{"formula": "beta-trisilicon tetranitride", "sg": "P63/m, hexagonal", "case": "defect pair of carbon substituting for silicon and aluminum substituting for silicon, in its lowest form at each charge", "xc": "DD-r2SCAN", "remark": "the pair may not be bound; its two charges lie on unlike sites or axes; not checked against measurements", "transition level above valence band (-1/-2) [eV]": 5.12, "pressure coefficient of the transition level's height above the valence band (-1/-2) [meV/GPa]": 48, "pressure coefficient of the transition level's depth below the conduction band (-1/-2) [meV/GPa]": -34}
{"formula": "InAl3As4", "sg": "P-43m, cubic", "case": "ruthenium substituting for indium, an ordered alloy", "xc": "DD-RSH-CAM", "remark": "less sure for a partly filled d or f shell", "transition level above valence band (+1/0) [eV]": 0.79, "transition level below conduction band (+1/0) [eV]": 1.47, "transition level above valence band (0/-1) [eV]": 1.38, "transition level below conduction band (0/-1) [eV]": 0.87, "transition level above valence band (-1/-2) [eV]": 1.76, "transition level below conduction band (-1/-2) [eV]": 0.50}
{"formula": "Ru atom inserted into amorphous Ge2As3Se5", "case": "mean over cells' lowest sites", "xc": "PBEsol on r2SCAN geometries", "remark": "not checked against measurements; a learned potential made the glass; the guest binds to a flaw of the glass in some cells; charge or spin leaves the guest in some cells; a charge between them is left out, as it didn't stay on the guest; inside a band", "transition level above valence band (+4/+2) [eV]": -0.58}
{"formula": "A-lanthanum(III) oxide", "case": "titanium substituting for lanthanum, net spin 0 μB at charge +1 and 1 μB at charge 0", "xc": "HISS", "remark": "this method missed its lab check", "transition level above valence band (+1/0) [eV]": 4.25, "transition level below conduction band (+1/0) [eV]": 1.64}
{"formula": "tungstic oxide", "sg": "P21/c, monoclinic", "case": "bismuth substituting for tungsten", "xc": "G0W0@r2SCAN + r2SCAN relaxation energies", "remark": "spin-orbit coupling matters here, and is left out; the host's gap is unsure; not converged with the cell's size; not checked against measurements", "transition level above valence band (-1/-3) [eV]": 2.20}
{"formula": "diamond-cubic germanium", "sg": "Fd-3m, cubic", "case": "defect pair of indium at a substitutional site and gallium at a substitutional site, net spin 1 μB at charge -1 and 0 μB at charge -2", "xc": "DD-r2SCAN", "remark": "the pair isn't bound at some charges", "transition level above valence band (-1/-2) [eV]": 0.38, "transition level below conduction band (-1/-2) [eV]": 0.32}
{"formula": "Y atom inserted into amorphous AlN", "case": "mean over cells' lowest sites", "xc": "HSE06 on r2SCAN geometries", "remark": "not checked against measurements; a learned potential made the glass; a charge between them is left out, as it didn't stay on the guest", "transition level above valence band (+3/+1) [eV]": 1.63}
{"formula": "GaAl3P4", "sg": "P-43m, cubic", "case": "rhodium substituting for gallium, an ordered alloy", "xc": "DD-RSH-CAM", "remark": "less sure for a partly filled d or f shell; a charge may not be stable", "transition level above valence band (+2/+1) [eV]": 0.20, "transition level below conduction band (+2/+1) [eV]": 2.27, "transition level above valence band (-1/-2) [eV]": 2.45, "transition level below conduction band (-1/-2) [eV]": 0.01}
{"formula": "cubic boron monoarsenide", "sg": "F-43m, cubic", "case": "titanium substituting for boron, net spin 1 μB at charge 0 and 2 μB at charge -1", "xc": "HISS", "remark": "this method missed its lab check", "transition level above valence band (0/-1) [eV]": 1.54, "transition level below conduction band (0/-1) [eV]": 0.61}
{"formula": "Si2N2O", "sg": "Cmc21", "case": "C on N's site next to P on Si's site, in its lowest form at each charge", "xc": "DD-r2SCAN", "remark": "the pair may not be bound; not checked against measurements", "transition level above valence band (0/-2) [eV]": 6.68, "pressure coefficient of the transition level's height above the valence band (0/-2) [meV/GPa]": 48, "pressure coefficient of the transition level's depth below the conduction band (0/-2) [meV/GPa]": 15}
{"formula": "4H-carborundum", "case": "defect pair of magnesium substituting for silicon and gallium substituting for silicon, in its lowest form at each charge", "xc": "r2SCAN", "remark": "the spin is unsure; not checked against measurements", "transition level above valence band (0/-1) [eV]": 0.38, "pressure coefficient of the transition level's height above the valence band (0/-1) [meV/GPa]": 1, "pressure coefficient of the transition level's depth below the conduction band (0/-1) [meV/GPa]": 2}
{"formula": "monoclinic hafnium dioxide", "sg": "P21/c, monoclinic", "case": "defect pair of a missing oxygen atom and yttrium substituting for hafnium, on the O site with 3 Hf neighbours at a mean 2.08 Å, net spin 0 μB at charge +1 and 1 μB at charge 0, in a metastable form at charge 0", "xc": "r2SCAN", "remark": "this method missed its lab check", "transition level above valence band (+1/0) [eV]": 3.11, "transition level below conduction band (+1/0) [eV]": 1.48}
{"formula": "MgZn3Se4", "sg": "P-43m, cubic", "case": "indium substituting for zinc, an ordered alloy", "xc": "HSE06 + a hydrogenic model with r2SCAN's band mass", "remark": "the host's gap may be too narrow; this method missed its lab check", "transition level above valence band (+1/0) [eV]": 2.61, "transition level below conduction band (+1/0) [eV]": 0.03}
{"formula": "InGaZnO4", "sg": "P2/m", "case": "Al on Ga's site next to a vacancy of Zn, with its cations ordered, net spin 1 μB at charge +1 and 0 μB at charge 0", "xc": "HISS", "remark": "one charge is never the lowest (negative U); this method missed its lab check", "transition level above valence band (+1/0) [eV]": 1.83, "transition level below conduction band (+1/0) [eV]": 2.21}
{"formula": "MgO", "sg": "Fm-3m", "case": "F on O's site next to Ti on Mg's site, in its lowest form at each charge", "xc": "HSE06", "remark": "the pair may not be bound; not checked against measurements", "transition level above valence band (+2/+1) [eV]": 4.26, "pressure coefficient of the transition level's height above the valence band (+2/+1) [meV/GPa]": -4, "pressure coefficient of the transition level's depth below the conduction band (+2/+1) [meV/GPa]": 68}
{"formula": "zircon-type hafnium(IV) silicate", "case": "iron substituting for silicon", "xc": "DD-RSH-CAM", "remark": "less sure for a partly filled d or f shell; this method missed its lab check", "transition level above valence band (+2/+1) [eV]": 1.02, "transition level below conduction band (+2/+1) [eV]": 7.87, "transition level above valence band (+1/-1) [eV]": 1.77, "transition level below conduction band (+1/-1) [eV]": 7.12, "transition level above valence band (-1/-2) [eV]": 6.60, "transition level below conduction band (-1/-2) [eV]": 2.30}
{"formula": "alpha-quartz silicon(IV) oxide", "case": "defect pair of copper at an interstitial site and carbon substituting for oxygen, net spin 1 μB at charge +2 and 2 μB at charge +1", "xc": "HISS", "remark": "may be a broken-symmetry spin state; the spin is unsure; this method missed its lab check", "transition level above valence band (+2/+1) [eV]": 1.60, "transition level below conduction band (+2/+1) [eV]": 7.37}
{"formula": "In atom inserted into amorphous Ga2O3", "case": "mean over cells' lowest sites", "xc": "r2SCAN", "remark": "not checked against measurements; a learned potential made the glass; charge or spin leaves the guest in some cells; a charge between them is left out, as it didn't stay on the guest", "transition level above valence band (+3/+1) [eV]": 1.91}
{"formula": "diamond cubic Si", "sg": "Fd-3m", "case": "Sn on Si's site next to Te on Si's site, net spin 0 μB at charge +2 and 1 μB at charge +1", "xc": "HISS", "remark": "this method missed its lab check", "transition level above valence band (+2/+1) [eV]": 1.04, "transition level below conduction band (+2/+1) [eV]": 0.37}
{"formula": "In atom inserted into amorphous LaAlO3", "case": "mean over cells' lowest sites", "xc": "r2SCAN+rVV10 on r2SCAN geometries", "remark": "not checked against measurements; a learned potential made the glass; charge or spin leaves the guest in some cells", "transition level above valence band (+1/0) [eV]": 3.49}
{"formula": "rhombohedral barium titanium oxide", "case": "gallium substituting for titanium", "xc": "HSE06", "remark": "the host's gap is unsure; not checked against measurements", "transition level above valence band (+1/-1) [eV]": 0.81, "transition level below conduction band (+1/-1) [eV]": 3.34}
{"formula": "YAG (Y3Al5O12)", "sg": "Ia-3d", "case": "interstitial Ta", "xc": "G0W0@r2SCAN + r2SCAN relaxation energies", "remark": "a lower state may be missing; spin-orbit coupling matters here, and is left out; less sure for a partly filled d or f shell; a charge may not be stable; the host's gap may be too narrow; not converged with the cell's size; not checked against measurements", "transition level above valence band (0/-1) [eV]": 6.53}
{"formula": "α-AlF3", "sg": "R-3c", "case": "interstitial Au", "xc": "G0W0@r2SCAN + r2SCAN relaxation energies", "remark": "a lower state may be missing; spin-orbit coupling matters here, and is left out; less sure for a partly filled d or f shell; a charge may not be stable; the host's gap may be too narrow; the guest may have taken a host atom's site; not converged with the cell's size; not checked against measurements", "transition level above valence band (0/-1) [eV]": 9.02}
{"formula": "wurtzite gallium mononitride", "sg": "P63mc, hexagonal", "case": "defect pair of a native gallium interstitial and boron substituting for gallium, in its lowest form at each charge", "xc": "DD-r2SCAN", "remark": "not checked against measurements", "transition level above valence band (+1/0) [eV]": 3.25, "pressure coefficient of the transition level's height above the valence band (+1/0) [meV/GPa]": 10, "pressure coefficient of the transition level's depth below the conduction band (+1/0) [meV/GPa]": 28}